Compound; System; Method; Remark; Shortest F–Hf bond length [angstrom]; Longest F-Hf bond distance [angstrom]
fluorinated monoclinic HfO2(-111), with 18.3 F per nm²; "surface F atom (bonded to 3 Hf; 3.6 Å below the adsorbate-free surface's top heavy atom; one of 2 alike) beside intact adsorbed HfI4, coverage 0.76 per nm²"; r2SCAN+rVV10; "the surface is metastable, as it has a lower form; at best metastable, as a reacted form is lower; a bond of the surface opens"; 2.16; 2.55